Mo(110) with 3.6 Cl per nm² on its terrace, etch step *MoOCl2 + *Cl → MoOCl3(g) (the Mo is an adatom, and takes Cl from the terrace), 1.12 nm² cell; RPBE//r²SCAN+rVV10 (remark: not checked against measurements; a higher saddle may lie on the way; the product is barely a minimum; the saddle may be that of another motion); reverse activation barrier relative to the adsorbed products: -0.03 eV
wurtzite AlN [P63mc], interstitial Al, in its lowest form at each charge; DD-r²SCAN (remark: not checked against measurements); lowest principal value of the force dipole tensor at defect charge q = 0 (positive when it dilates the crystal): 12.9 eV; P$_2$ (q = 0), elastic dipole tensor eigenvalue with P$_1$ ≤ P$_2$ ≤ P$_3$ (positive for expansion): 18.7 eV; P$_1$ in the 0 charge state (elastic dipole principal values ordered P$_1$ ≥ P$_2$ ≥ P$_3$, positive for dilatation of the crystal): 43.7 eV
Ta(NtBu)(NMe2)3 adsorbed on α-cristobalite SiO2(101) with 4.9 single silanols per nm², coverage 0.61 per nm², intact; HSE06-D3//r²SCAN+rVV10 (remark: the same calculation in r2SCAN+rVV10 missed its lab check; at best metastable, as a reacted form is lower in r2SCAN+rVV10); adsorption energy (negative if bound): -1.22 eV
reaction Rh(acac)* → Rh(CH3C(O)CC(CH3)O)* + H* on Al/Rh-terminated RhAl(110), acac: acetylacetonate; harmonic transition-state theory on rev-vdW-DF2 (remark: this method missed its lab check on barriers); log10 k$_f$(200 °C) in s⁻¹: 7.3; log10 k$_f$(300 °C) in s⁻¹: 8.3; log10 k$_f$(400 °C) in s⁻¹: 9.0; common logarithm of the rate constant of the back reaction in s⁻¹ per site, at 300 °C and unit coverages: 7.4
atomic H adsorbed on Al/Sc-terminated Al3Sc(111) precovered with 13.8 Al per nm², 1.16 nm² of surface per periodic cell; RPBE//rev-vdW-DF2 (remark: the same calculation in rev-vdW-DF2 missed its lab check on clean surfaces); ΔE$_{form}$, H$_2$(g) reference: 0.18 eV; change in E$_{ads}$ with respect to the pristine surface (positive = less strongly bound): 0.48 eV
cubic yttria, Cl dopant on an O site (Cl$_\text{O}$), minimum-energy configuration at every charge state; r2SCAN (remark: the supercell may bias an open shell's anisotropy; not checked against measurements); lowest (most negative or least positive) strain derivative of the formation energy among defect orientations, (001) biaxial tension, q = 0: -160 meV/%; upper bound over defect orientations of the formation energy change per unit tensile biaxial strain in the (001) plane, defect charge 0: -91 meV/%; strain derivative of the defect formation energy for uniaxial stress along [110] (tensile strain positive), charge state 0, minimum over defect orientations: -119 meV/%; dE_f/dε for uniaxial stress ∥ [110] (ε > 0 in tension, q = 0, max. over orientations): -10 meV/%
an extra Cu atom in hydrogenated amorphous silicon nitride (SiN:H) with 20% H, charge -1, mean over cells' lowest sites; r2SCAN (remark: this method missed its lab check; the glass is a bond-switching model; the guest binds to a flaw of the glass in some cells); nearest-neighbour distance from Cu: 1.83 Å
amorphous 1:1:2 indium-gallium-zinc oxide, In atom (neighbours O at 2.04, 2.09, 2.14, 2.22 and 2.27 Å; nearest metal Ga at 2.99 Å; 2.83 Å from the defect) at interstitial H (charge +1; as a hydroxyl; nearest metals In at 2.5 Å, In at 2.6 Å, Zn at 2.7 Å, In at 2.8 Å and Zn at 2.8 Å); r²SCAN ΔSCF (remark: not checked against measurements; a learned potential made the glass; without the cell's charged background, about 0.2 eV higher per unit of positive charge); E$_B$(In 3d) − ⟨E$_B$(In 3d, defect-free film)⟩: 0.24 eV
amorphous InGaZnO$_4$ with a low mass density of 5.24 g cm⁻³, O atom (neighbours Ga at 1.88 Å (which has 4 O), Zn at 1.98 Å (4 O), In at 2.24 Å (7 O); 2.75 Å from the defect) at an O vacancy (charge +1; the missing O was bonded to 1 In, 2 Ga and 1 Zn; nearest metals Ga at 1.8 Å, Ga at 1.9 Å, In at 2.7 Å, Zn at 2.9 Å and Zn at 3.7 Å); LAK on r²SCAN geometries (remark: not checked against measurements; a learned potential made the glass; this form is never the stable one in HSE06); ¹⁷O a$_{iso}$: -31.8 MHz; ¹⁷O hyperfine tensor eigenvalue closest to zero: -19.8 MHz; intermediate-magnitude principal component of the oxygen-17 hyperfine interaction: -20.1 MHz; ¹⁷O hyperfine tensor eigenvalue of greatest magnitude: -55.6 MHz
3C-silicon carbide, Co dopant on a Si site (Co$_\text{Si}$); HSE06 (remark: less sure for a partly filled d or f shell; this method missed its lab check); E(+/0) - E$_{VBM}$: 1.00 eV; E$_{CBM}$ - E(+/0): 1.23 eV; E(0/-) - E$_{VBM}$: 1.28 eV; E$_{CBM}$ - E(0/-): 0.94 eV
cobalt (Co) [P6$_3$/mmc]; r²SCAN on rescaled PBEsol geometries (remark: not checked against measurements); bulk ballistic conductance per unit area along [11-20] at room temperature: 1.06 ×10¹⁵ S/m²
polar orthorhombic (Pca21) HfO2 with Gd on 12.5% of the cation sites, Si on 6.25% of the cation sites and compensating vacancies on 3.12% of the O sites, stress-free, one quasi-random Hf26Gd4Si2O62 cell; PBEsol (remark: the polar phase is strongly distorted; functionals disagree widely); orientationally averaged static dielectric constant, clamped cell: 42.8; static relative permittivity ε$_r$ along the long axis a at constant strain: 20.7; b-axis static k value at fixed strain: 41.2; low-frequency dielectric constant along [001], the polar axis, at constant strain: 66.6
amorphous ternary oxide containing indium and gallium in a mole ratio of 3 to 1, O atom (bonded to 3 In and 1 Ga; to 2 In and 1 Ga without the defect; 3.86 Å from the defect) at interstitial H (charge -1; as a hydroxyl; nearest metals Ga at 2.5 Å, In at 2.6 Å, In at 2.9 Å, Ga at 3.0 Å and In at 3.1 Å); LAK on r²SCAN geometries (remark: such values missed their lab check; a learned potential made the glass; metals trap two of the electrons, and in HSE06 such forms are almost never as stable as charge +1; the sign means little, as η is near 1); nuclear quadrupole coupling constant C_Q of ¹⁷O: -3.22 MHz
gaseous SnCl2(NEt2), name: dichloro(diethylamido)tin; ωB97M-V//ωB97X-D3(BJ); proportion of Cl 3p character in the vertically ionised molecular orbital: 35 %; proportion of Sn 5s character in the vertically ionised molecular orbital: 30 %; proportion of Sn 5p character in the vertically ionised molecular orbital: 24 %; proportion of N 2p character in the vertically ionised molecular orbital: 5 %; r.m.s. radius of the orbital that loses an electron on vertical ionisation: 2.2 Å
gas-phase reaction Zr(NMe2)2(OH)2 → Zr(NMe2)(OH)2 + NMe2; ωB97M(2)//PBE0-D3(BJ) (remark: not checked against measurements); ΔH$_{diss}$(298 K) of the bond: 355.4 kJ/mol
Ru$_2$Si [Pnma], freestanding nanowire (growth direction [001], diameter 0.45 nm), modeled as a periodic Ru$_6$Si$_3$ cell of 9 atoms; RPBE on rescaled r²SCAN geometries (remark: partly reconstructed from the ideal cut); electronic density of states at the Fermi energy, N(E$_F$): 0.923 states/(eV atom)
gaseous NiCp, name: (cyclopentadienyl)nickel; ωB97X-D3(BJ); q$_{Hirshfeld}$(Ni): 0.27 e; Hirshfeld charge of the cyclopentadienyl ligand: -0.27 e; Hirshfeld atomic spin population of nickel: 0.91; Hirshfeld α − β electron population of the cyclopentadienyl ligand: 0.09
gas-phase abstraction Ir(EtCp)(cod) + CH3 → Ir(cyclo[CH2CH2CHCHCH2CHCHCH])(EtCp) + CH4, cod: 1,5-cyclooctadiene; PW6B95-D3(BJ)//ωB97X-D3(BJ) (remark: the same calculation in ωB97M-V missed its lab check on transition metals' reaction enthalpies); heat of reaction ΔH at 298 K: -64.4 kJ/mol
Sr$_2$Pb$_3$ [P4/mbm], at the r2SCAN equilibrium geometry; HSE06; ρ₀λ product along a (constant mean free path approximation): 21.1 ×10⁻¹⁶ Ω m²; resistivity–mean free path product for transport along c, constant-λ approximation: 22.9 ×10⁻¹⁶ Ω m²; product of bulk resistivity and electron mean free path ρ$_{0λ}$ (constant λ, conductivity averaged over directions): 21.6 ×10⁻¹⁶ Ω m²
Al-doped rutile TiO$_2$ with 2 Al replacing Ti and 1 O vacancy per 8 formula units, lowest arrangement found, (101) film strained 50% of the way to the lattice of IrO2, space group P1, the ideal rutile cell's axes, single domain at 0 K and fixed strain; LDA (remark: the same calculation in r2SCAN+rVV10 missed its lab check; undoped rutile TiO2 comes out much too soft); avg. static dielectric constant κ: 43.8; static dielectric constant ε$_s$ normal to the film plane: 59.4; static dielectric tensor component ε$_{aa}$: 32.1; static relative permittivity along the b axis: 31.1; static ε$_r$ along c: 68.2
the gas-phase dissociative electron attachment e⁻ + TaFCl4 → TaFCl3⁻ + Cl; B2GP-PLYP-D3(BJ)//ωB97X-D3(BJ) (remark: not checked against measurements); thermochemical threshold at 0 K: 2.07 eV
non-crystalline HfO$_2$ with 6.7 surface OH groups per square nanometer, tetrakis(dimethylamido)hafnium adsorbed on a full inhibitor layer of hexamethyldisilazane (bound by SiMe3(NHSiMe3) + H* → SiC3H9* + SiC3H11N; 2.5 per nm²), cell footprint 1.19 nm²; r²SCAN+rVV10 (remark: not checked against measurements; one patch of a glass that a learned potential made); molecular adsorption energy, E(surface + molecule) − E(surface) − E(molecule): -0.81 eV
reaction Al(Me-amd)* → Al* + Me-amd* on Al-terminated θ-CuAl2(001) precovered with 10.9 Al per nm², 1.46 nm² cell, Me-amd: N,N'-dimethylacetamidinate; optB88-vdW//rev-vdW-DF2 (remark: the same calculation in rev-vdW-DF2 missed its lab check on clean surfaces' barriers; the surface itself rearranges; the saddle has no imaginary mode on a rigid slab); transition-state energy relative to the adsorbed reactant: 0.61 eV
amorphous 3:2:1 indium-gallium-zinc oxide, O atom (bonded to 1 In and 2 Ga; 3.19 Å from the defect) at an O vacancy (charge +2; the missing O was bonded to 2 In and 1 Ga; nearest metals In at 2.0 Å, In at 2.4 Å, Ga at 2.6 Å, Ga at 3.0 Å and Ga at 3.4 Å); LAK on r²SCAN geometries (remark: such values missed their lab check; a learned potential made the glass); nuclear quadrupole coupling constant C_Q of ¹⁷O: 5.30 MHz
a free-standing (110) film of 4 cation layers cut from tetragonal (P42/nmc) ZrO2, indexed on a 3.6 × 3.6 × 5.2 Å cell, bare, held to its symmetry; one-shot HSE06 on r²SCAN+rVV10 orbitals and geometries (remark: not checked against measurements; keeps its phase only while its symmetry is held); specific surface energy (mean of both faces): 2.01 J m⁻²; energy with respect to the bulk monoclinic (P21/c) phase: 924.7 meV per cation
clean Cu(111) surface, reaction Ru(chd)(CO)3 → Ru(chd)(CO)2* + CO* (Ru(chd)(CO)3 = tricarbonyl(1,3-cyclohexadiene)ruthenium), 0.88 nm² periodic slab, gas held at 10 Pa; transition-state theory on rev-vdW-DF2//r²SCAN+rVV10 (remark: this method missed its lab check on sticking probabilities; a lower, reacted state exists; the product can fall back, so it assumes a further step that takes 1 s; with estimated vibrations); log10 of net reaction events per site per second at 150 °C, disregarding competing reactions: 1.0; log10 of net reaction events per site per second at 250 °C, disregarding competing reactions: -1.6; log10 of net reaction events per site per second at 350 °C, disregarding competing reactions: -3.4; log10 of net reaction events per site per second at 450 °C, disregarding competing reactions: -4.6
otherwise H-saturated Ge(110), reaction PH2C(CH3)3(g) → PHC(CH3)3* + H* (dissociative adsorption) at two bonded surface atoms (bare Ge and bare Ge), cell cross-section 1.36 nm² parallel to the surface; transition-state theory on HSE06-D3(BJ)//r²SCAN+rVV10 with a ωB97M-V cluster correction (remark: r2SCAN+rVV10 missed its lab check on barriers); log₁₀ of the first-order rate constant for reaction from the adsorbed state, in s⁻¹, at 300 °C: 1.7; log₁₀ of the first-order rate constant for reaction from the adsorbed state, in s⁻¹, at 400 °C: 3.4; log₁₀ of the first-order rate constant for reaction from the adsorbed state, in s⁻¹, at 500 °C: 4.6
the gas-phase ligand exchange SiHCl3 + AlH3 → SiH2Cl2 + AlH2Cl; transition-state theory with Eckart tunneling on PW6B95-D3(BJ)//ωB97X-D3(BJ) (remark: not checked against measurements; overstated, as the saddle lies below the reactants); log10 of the high-pressure-limit rate constant (cm³ molecule⁻¹ s⁻¹) at 100 °C: -13.3; log10 of the high-pressure-limit rate constant (cm³ molecule⁻¹ s⁻¹) at 200 °C: -13.4; log10 of the high-pressure-limit rate constant (cm³ molecule⁻¹ s⁻¹) at 300 °C: -13.4; log10 of the high-pressure-limit rate constant (cm³ molecule⁻¹ s⁻¹) at 400 °C: -13.3
LuPtIn [P-62m], at the r2SCAN equilibrium geometry; PBEsol; ballistic-limit conductance per cross-sectional area, current crossing the (0001) plane: 0.626 ×10¹⁵ S/m²; ballistic-limit conductance per cross-sectional area, current crossing the (10-10) plane: 0.358 ×10¹⁵ S/m²; ballistic-limit conductance per cross-sectional area, current crossing the (11-20) plane: 0.365 ×10¹⁵ S/m²; ballistic-limit conductance per cross-sectional area, current crossing the (10-11) plane: 0.612 ×10¹⁵ S/m²
TiSi2-type titanium digermanide, (001) surface on top, current in-plane and orthogonal to [110], single-crystal, purely diffuse surfaces, axes labelled a shortest, c longest; r²SCAN + a Boltzmann size-effect model (remark: not checked against measurements; its bulk resistivity comes from a calculation that missed its lab check); ρ(295 K) of a square wire, w = h = 5 nm: 36.8 μΩ cm; ρ(295 K) of a square wire, w = h = 10 nm: 25.4 μΩ cm; ρ(295 K) of a square wire, w = h = 20 nm: 19.3 μΩ cm
GeS$_2$ with an amorphous structure, 102-atom supercells, 5 samples; PBE0-D3(BJ) on r²SCAN+rVV10 geometries (remark: a learned potential made the glass); calculated median zone-center bandgap with tail states included: 2.79 eV
α-Al2O3 [R-3c], C on O's site, charge 0, spin 1, about C2 symmetry, nucleus: O with 4 Al at 1.85 to 2.06 Å, 2.6 Å from the atom with the most spin, mean of 2 alike; r²SCAN on HSE06 geometries; ¹⁷O NQCC: 2.29 MHz; atomic spin population (Voronoi partitioning): 0.058 electrons